Q: What does r2SCAN give for Li5InSe4 (P2_1/m)?
A: The energy of formation is -1.24 eV/atom.